First-principles data

Formula, Symmetry, Case, observed, Method, Remark, Electron effective mass m* [m_e]
monoclinic Ga2S3, Cc, -, -, r²SCAN+rVV10, -, 0.26
layered LiNbO₂, -, -, -, PBE+SOC, -, 1.67
CdGa₂O₆Zn₂, R3m, -, -, r2SCAN, -, 0.19
GeO₈Sn₂Zr, Pmm2, -, -, AM05, -, 0.22
O₄SiZr, P2₁, -, -, PBE, doubtful, 1.53
zincblende CuI, -, "ε_biax = -2.25% in the (111) plane, all other strains zero", "unstrained CuI (γ, zincblende, F-43m): electron mass = 0.3 m_e", GFN1-xTB (tight binding), -, 0.15
AlO₆ScY₂, R3, -, -, PBEsol, -, 1.99
Ba₂O₆SnZr, Fm3̄m, -, -, PBEsol, -, 0.46
BaHf₂O₆Sr, P4/mmm, [110]–[001] shear strain: +2.4%, -, PBEsol, doubtful: the result may have an error that comes from the set-up or the analysis, 0.46
MgLa2ZrO6, P21/c, -0.75% uniaxial strain along [100], -, PBEsol, doubtful, 1.37
AlAs₃BGa, C222₁, -, -, PBE, -, 0.31
HfTiI8, P2, -, -, LDA, doubtful, 2.05
brookite O₂Ti, -, -0.5% isotropic strain within the (001) plane, "unstrained O2Ti (anatase, I41/amd): electron mass = 1 m_e (approximate)", GFN1-xTB (tight binding), doubtful, 2.78
PtS₄Ti, P2/m, same cell size and shape as HfPtS₄, -, TASK, doubtful, 1.30
WSeTe, P-6m2, +2% biaxial strain in the (0001) plane, -, PBE+D3(BJ), doubtful, 0.44
Mo2S3Se, C2/m, -0.8% biaxial strain in the (100) plane, -, LDA, doubtful, 0.53
cubic CsI₃Pb, -, -, -, PBEsol, -, 0.15
AlGa₅N₆, P3m1, -, -, PBEsol, -, 0.19
Th3P4-type Hf₃N₄, -, -, -, WC, -, 0.34
ordered Sn₀.₇₅Ge₀.₂₅O₂, P2, [010] axis strained uniaxially by +1%, -, PBE, -, 0.13
Al₃As₂Sb, P3m1, -, -, PBEsol, -, 0.19
BiGa₂Se₄, P4/nnc, -, -, MS2, doubtful, 0.35
Cl₂Te₃, P2₁/c, -, -, GLLB-SC, doubtful, 1.25
AlNbO₄, P2₁, -, -, PBEsol, -, 2.49
InGa2P3, Cm, -, -, r2SCAN, -, 0.22
Ba4InNbO8, C2/m, +2% biaxial strain in the (100) plane, -, r2SCAN, doubtful, 1.97
Cl₂Li₅PS₄, Amm2, "ε_biax = +1% in the (001) plane, all other strains zero", -, PBE, -, 1.29
KLuHf2O6, Amm2, at 15 GPa, -, PBE, -, 0.90
HfO₈Ti₂Zr, C222, +2% isotropic strain within the (100) plane, -, r2SCAN, doubtful, 0.88
HfPtS2Se2, Pm, -, -, WC, -, 0.49
CsCl-type CsAu, Pm-3m, at 1 GPa, -, LDA, -, 0.22
H₃O₃Y, P6₃/m, same cell size and shape as PrH₃O₃, -, PBE, -, 0.54